Calculated properties

We ran r2SCAN+rVV10 on acetylacetone (enol) adsorbed on non-crystalline HfO2 with 6.7 surface OH groups per square nanometer (surface cell area 1.19 nm²) (remark: one patch of a glass that a learned potential made) and found that its Δμ per cell on adsorption (positive for positive end outward) is 0.30 e Å, its vibrational zero-point term in the adsorption energy is 0.06 eV and its entropy change upon adsorption within the harmonic approximation, T = 250 °C, p = 1 bar is -189 J/(mol K).
When one lead atom on an unsupported, defect-free hexagonal bilayer of SiO2 (at the energy maximum along the penetration reaction coordinate) is calculated with r2SCAN+rVV10, the ΔE_def(sheet) is 0.79 eV.
When a surface Al atom (bonded to 6 Ni and 4 Al, and to Co of the adsorbate; level with the adsorbate-free surface's top heavy atom) beside intact adsorbed Co(CO)3(NO) on bare NiAl(110) (coverage 1.08 per nm²) is calculated with r2SCAN ΔSCF on r2SCAN+rVV10 geometries (remark: its lab check passed, but had no case like this; its calibration, in a metal, may not carry over), the Al 2p3/2 core-level binding energy (CLBE, Fermi-level reference, aligned to one measured peak) is 72.38 eV.
When a 4-atom Ti cluster on Co(0001) (unreacted with the surface) is calculated with r2SCAN+rVV10 (remark: this method missed its lab check; its magnetic state differs between methods), the energy of the heaped or upright form less the flat-lying form is 2.19 eV.
When gallium replacing aluminum in tetragonal titanium trialuminide (TiAl3) (I4/mmm) (most favorable crystallographically distinct site) is calculated with PBEsol on r2SCAN geometries (remark: not checked against measurements), the dissolution energy of Ga with elemental bulk Ga and Al as reference states is -0.11 eV.
When the coherent twin boundary on (111) in Rh (Fm-3m) (under 3% tensile strain along the plane's normal, counting the work against that constant stress) is calculated with RPBE on r2SCAN geometries (remark: not checked against measurements), the planar fault energy is 83.1 mJ/m².
We ran B2GP-PLYP-D3(BJ)//ωB97X-D3(BJ) on gaseous Ni(dmap) (name: (1-dimethylamino-2-propoxo)nickel) (remark: not checked against measurements; spin-contaminated; an electronic state is unsure; a ground state's spin is unsure) and found that its EA (adiabatic) is 0.52 eV.
When the conversion of aqueous [Cu(H2O)6]²⁺ to [Cu(CH3O3S)(H2O)5]⁺ by uptake of CH3O3S⁻ and loss of H2O (ligand, in any protonation state: methanesulfonate) is calculated with ωB97M-V/C-PCM//B3LYP-D4 with no outer waters (remark: the same calculation in ωB97M-V/SMD missed its lab check), the decadic logarithm of the complexation constant at 25 °C is 6.7.
When an O atom (neighbours Zn at 1.84 Å (which has 4 O), Ga at 1.88 Å (5 O), In at 2.14 Å (6 O); 2.32 Å from the defect) at an O vacancy (charge 0; the missing O was bonded to 1 In, 1 Ga and 2 Zn; nearest metals Ga at 1.6 Å, Zn at 1.9 Å, Zn at 2.5 Å, In at 2.5 Å and Ga at 3.5 Å) in a-InGaZnO4 cooled at a rate of 3 × 10¹² K/s (broadened by 1 eV, energy scale aligned to the experimental peak of ZnO) is calculated with LAK with a full core hole on r2SCAN geometries (remark: such values missed their lab check; a learned potential made the glass), the X-ray absorption onset E_onset at the O K edge (0.25 Mb criterion) is 531.52 eV, the absorption-weighted mean photon energy ⟨E⟩ at the O K edge from 528 to 548 eV is 539.01 eV, the O K-edge NEXAFS peak position (1st of 4) is 534.4 eV, the O K-edge XAS peak position (peak 2 of 4) is 537.9 eV, the O K-edge absorption peak energy (3rd of 4 peaks) is 540.9 eV and the energy of the 4th of 4 peaks in the oxygen K-edge X-ray absorption spectrum is 546.3 eV.
We ran transition-state theory on optB88-vdW//r2SCAN+rVV10 on the reaction [C5H7O2]* + Ru(tmm)(CO)3 → [C5H7O2]Ru(tmm)(CO)2* + CO (Ru(tmm)(CO)3 = tricarbonyl(trimethylenemethane)ruthenium) at a full inhibitor layer of acetylacetone (enol) (bound by Hacac → C5H7O2* + ½ H2; 3.4 per nm²) on bare TiN(100) slab (surface cell area 1.78 nm², p = 10 Pa) (remark: not checked against measurements; from a constrained structure, not a true saddle; its electronic state is in doubt; the final products' energy is unknown; with estimated vibrations) and found that its lg(r_net / s⁻¹) per site, competing pathways excluded, T = 150 °C is -58.1, its lg(r_net / s⁻¹) per site, competing pathways excluded, T = 250 °C is -47.5 and its lg(r_net / s⁻¹) per site, competing pathways excluded, T = 350 °C is -40.2.
We ran DFT-LDA on anatase TiO2 with 1 Y for Ti and 1 V for Ti in 8 formula units (lowest arrangement found, stress-free, space group Cmm2, the ideal anatase cell's axes a ≤ b, single domain at 0 K and fixed strain) (remark: the same calculation in r2SCAN+rVV10 missed its lab check; functionals disagree over twofold along one direction; functionals give different space groups; the cell is polar, so this may be a frozen ferroelectric's response) and found that its lowest principal static k-value is 20.9, its intermediate principal component of the diagonalized static dielectric tensor is 45.9 and its max. principal static k-value is 102.
When hafnium replacing aluminum paired with nitrogen replacing oxygen in alpha-aluminium oxide (charge 0, C1 symmetry, local vibrational mode: the only one) is calculated with RPBE at r2SCAN's lattice (remark: its lab check passed, but had no case like this; the structure may be metastable in r2SCAN; may lie within the host's longitudinal optical band), the harmonic wavenumber ν̃ is 915 cm^-1.
We ran DFT (PBEsol) on P substituting for Ti at the coincidence interface of C54 TiSi2(001) with Si-terminated 3C-SiC(111) (area per solute 0.59 nm², commensurate at 3:7 surface cells, twist angle of 10.7°, in-plane strains of 1.6% and 1% in SiC, lattice axes labelled a < b < c) (remark: the same calculation in r2SCAN missed its lab check; an idealized interface, with no sites tried inside the SiC; the two sides sheared, so it depends on the coverage; includes a transfer of charge that parted faces wouldn't have) and found that its Δ(2γ_int) per solute atom in the Rice-Wang model, solute on the SiC fracture surface (negative = embrittling) is -2.52 eV.
We ran HSE06 hybrid DFT on Re substitution at Mo paired with a neighbouring H adatom, free-standing 2D 2H-MoTe2 (remark: the same atoms are lower as another defect; such sites, shapes and spins missed their lab check) and found that its minimum Re–Te distance for defect charge 0 is 2.63 angstrom, its Bader net charge on rhenium in charge state 0 is 0.16 e, its minimum H–Mo distance for defect charge 0 is 1.72 angstrom, its H height above the top atomic layer in charge state 0 is 0.04 angstrom, its Bader net charge on hydrogen in charge state 0 is -0.22 e and its total spin moment, charge state -1 is 1 μ_B.
We ran ωB97M-V//ωB97X-D3(BJ) on the gas-phase dissociation Pt(OAc)2⁺ → Pt(OAc) + OAc⁺ (rearranged) (remark: not checked against measurements) and found that its E_diss at 0 K is 3.57 eV.
We ran scalar-relativistic r2SCAN on an isolated pair of neutral Be and Y atoms (lowest electronic state found, classical scattering by the repulsive part of the potential, by centre-of-mass energy) (remark: not checked against measurements) and found that its momentum-transfer cross section at 100 eV is 2.35 Å², its momentum-transfer cross section at 300 eV is 1.22 Å², its momentum-transfer cross section at 1000 eV is 0.522 Å² and its momentum-transfer cross section at 3000 eV is 0.204 Å².